Calculated properties

Compound & Symmetry & Theory & Real part of the dielectric constant at a wavelength of 633 nm & ε″(633 nm) \\
\hline
Au6In2Sb & P-3m1 & r²SCAN & -16 & 17 \\
Ni5ZnAl2 & I4/mmm & r²SCAN & -5.7 & 18 \\